DFT results

wurtzite gallium(III) nitride (P63mc, no. 186), iron interstitial, charge +2, spin 2, about Cs symmetry, nucleus: Ga with 4 N at 1.89 to 2.06 Å and 1 Fe at 2.52 Å, 2.52 Å from the atom with the most spin, mean of 2 alike
functional: HSE
remark: the isotropic part lacks core polarization
principal value of A(⁶⁹Ga) closest to zero: -8.47 MHz
⁶⁹Ga principal hyperfine coupling constant (second largest in magnitude): -9.79 MHz
principal value of A(⁶⁹Ga) with the greatest magnitude: -11.0 MHz

the reaction SiBr2I* → SiBrI* + Br* on Si-terminated hexagonal MoSi2(10-11)
functional: harmonic transition-state theory on optB88-vdW//rev-vdW-DF2
remark: the same calculation in rev-vdW-DF2 missed its lab check on barriers; the surface itself rearranges
log10(k1/s⁻¹), forward step, T = 200 °C: 9.6
log10(k1/s⁻¹), forward step, T = 300 °C: 10.2
log10(k1/s⁻¹), forward step, T = 400 °C: 10.5
log10(k_rev/s⁻¹) at 300 °C, per site at unit coverages: 3.3

the gas-phase dissociation Ru(allyl)(CO) → Ru(allyl) + CO
functional: ωB97M-V//ωB97X-D3(BJ)
remark: not checked against measurements
bond cleavage energy at 0 K: 1.97 eV

Ga1 Hf2 (I4/mcm, no. 140), r2SCAN lattice parameters and atomic positions
functional: r2SCAN + spin-orbit coupling
ρλ along the a axis at constant λ: 15.6 ×10⁻¹⁶ Ω m²
resistivity–mean free path product for transport along c, constant-λ approximation: 8.20 ×10⁻¹⁶ Ω m²
product of bulk resistivity and electron mean free path ρ0λ (constant λ, conductivity averaged over directions): 12.0 ×10⁻¹⁶ Ω m²

Ir(211) surface step EtC₅H₄(a) + O(a) → cyclo[C(CHCH3)CHCHCHCH](a) + OH(a)
functional: RPBE//rev-vdW-DF2
remark: not checked against measurements
ΔEr (each adsorbed species calculated separately): 0.04 eV

reaction 1/2 [CoCl2]2(g) + Si3H8(g) → CoSi2(s) + SiCl2(g) + 4 H2(g)
functional: optB88-vdW//rev-vdW-DF2
remark: this method missed its lab check, putting depositions too far uphill
electronic contribution to the reaction energy: -2.45 eV
Gibbs reaction energy at 200 °C, all gases at 1 bar each: -4.23 eV
Gibbs reaction energy at 300 °C, all gases at 1 bar each: -4.55 eV
Gibbs reaction energy at 400 °C, all gases at 1 bar each: -4.88 eV

2H-WSe2 (P63/mmc) with Nb on 12.5% of the W sites (2.0×10²¹ cm⁻³), bulk layered crystal, periodic array of neutral dopants, at the undoped r2SCAN+rVV10 lattice
functional: r2SCAN+rVV10
remark: not checked against measurements; rough, as the carriers share unlike valleys
mean linear strain ε_lin if the fixed-cell constraint were released: 0.138 %
(c − c₀)/c₀ expected on cell optimisation: -0.952 %
relative change in lattice parameter perpendicular to c at zero stress: 0.683 %
relative change in lattice parameter per unit dopant concentration: 0.69 Å3
computed strain-induced band-gap shift (dopant lattice strain only): -0.052 eV

TiN(111), with a full layer of O in the places of the next N, and H on one O in three, N atom (in C2H7N, which has no bond to the surface; bonded to H and 2 C) of reacted Sn(NMe2)4 (split into C6H20N3Sn (with H2 from the slab, with no bond to the surface) and C2H7N (with H from the slab, with no bond to the surface)), coverage 1.08 per nm²
functional: r2SCAN on r2SCAN+rVV10 geometries
remark: an idealized termination; other products may be lower; the hole is probably overscreened in this small cell
final-state partial charge on N from Bader analysis, including the charge of the core hole: -1.21 e
Bader electrons gained by the adsorbate upon core-hole creation (overestimates the charge transfer): 0.22

gas-phase reaction Ga(NEtMe)3 + H2O → Ga(NEtMe)2(OH) + HNEtMe
functional: PBE0-D3(BJ)
remark: not checked against measurements; the saddle lies below the separated products; the reactants first form a complex; the barrier from the reactants' complex may be much higher
apparent enthalpy barrier of the single step at 298 K, relative to infinitely separated reactants: -32.4 kJ mol⁻¹
entropy of activation at 298 K and 1 bar (elementary step, from separated reactants): -163 J/(mol K)

amorphous multicomponent oxide with In, Ga and Zn cations in a mole ratio of 4:2:3, O atom (bonded to 2 Ga and 1 Zn; to 1 In, 2 Ga and 1 Zn without the defect; 3.84 Å from the defect) at an O vacancy (charge +2; the missing O was bonded to 2 In, 1 Ga and 1 Zn; nearest metals Zn at 2.0 Å, In at 2.3 Å, In at 2.4 Å, Ga at 2.5 Å and Ga at 2.7 Å)
functional: r²SCAN
remark: not checked against measurements; a learned potential made the glass; without the cell's charged background, about 0.2 eV higher per unit of positive charge; with the core hole its sign may differ
initial-state contribution to the O 1s binding energy shift from the average over O atoms in the defect-free film: 0.43 eV
initial-state chemical shift of the O 1s XPS binding energy from the same atom's defect-free value: 0.40 eV

amorphous multicomponent oxide with In, Ga and Zn cations in a mole ratio of 4:1:1, O atom (bonded to 2 In and 1 Zn at 1.92 to 2.09 Å), defect-free quenched configuration #2
functional: r²SCAN
remark: such values missed their lab check; a learned potential made the glass
NQCC C_Q for ¹⁷O: 4.25 MHz
asymmetry ηQ of the quadrupole coupling tensor: 0.30

3C-gallium(III) phosphide, hydrogen interstitial
functional: r2SCAN with HSE06 band edges
maximum stable charge state: 1 e
lower limit of the stable charge states: -1 e

isolated Se⁰–Ru⁰ atom pair, zero of energy at infinitely separated atoms, lowest electronic state obtained
functional: scalar-relativistic LDA
remark: not checked against measurements
interatomic potential at 0.3 Å: 9285.8 eV
interatomic potential at 0.35 Å: 6186.1 eV
interatomic potential at 0.4 Å: 4322.8 eV
interatomic potential at 0.45 Å: 3130.2 eV
interatomic potential at 0.5 Å: 2233.1 eV
interatomic potential at 0.6 Å: 1190.6 eV

Ir in place of one Ru atom 4.3 Å below the Al-terminated RuAl(100) surface
functional: BEEF-vdW on rescaled rev-vdW-DF2 geometries
remark: the same calculation in rev-vdW-DF2 missed its lab check on pure metals; run without spin, though it may be magnetic
ΔE_sub (Ir from Ir(s), Ru to Ru(s)): -0.81 eV

gas-phase reaction Cr(PF3)4 → Cr(PF3)3 + PF3
functional: a collision-limit estimate on ωB97M-V//PBE0-D3(BJ)
remark: not checked against measurements; unsure, as CCSD(T) disagrees; a ground state's spin is unsure
upper-limit estimate of log10(k∞ / s⁻¹) at T = 200 °C: 8.2
upper-limit estimate of log10(k∞ / s⁻¹) at T = 300 °C: 10.6
upper-limit estimate of log10(k∞ / s⁻¹) at T = 400 °C: 12.2

chlorinated monoclinic HfO2(-111), with 2.3 terminal Cl and 6.9 bridging Cl per nm², surface Hf atom (bonded to 4 O and 3 Cl; 2.1 Å below the surface's top heavy atom; one of 3 alike)
functional: r2SCAN on r2SCAN+rVV10 geometries
Q_Bader of Hf (ground state): 2.56 e
final-state partial charge on Hf from Bader analysis, including the charge of the core hole: 2.66 e